Cd2 La4 Os1 Y2 (Immm, no. 71) was studied in DFT-r2SCAN, where its ρ equals 6.87 g/cm³, its E$_{coh}$ equals 4.01 eV/atom and its density of states at the Fermi level equals 0.98 per eV per atom.
Within r2SCAN+rVV10, Bi1 Cs2 O4 Sb1 (C2, no. 5) is found to have a ρ of 5.91 g/cm³, a formation energy with respect to competing phases of 0 meV atom⁻¹ and an E$_{coh}$ of 3.88 eV/atom.
Within r2SCAN+rVV10, PbSnS3 (Pnma) is found to have a S release energy relative to solid S of 0.60 eV per S atom and a relative mass loss Δm/m$_{0}$ for the first S removal step of 7.6 %.
CsZnGaS3 (C2221) was studied in DFT-r2SCAN, where its ρ equals 3.57 g/cm³, its formation energy with respect to competing phases equals 107 meV atom⁻¹ and its E$_{coh}$ equals 3.36 eV/atom.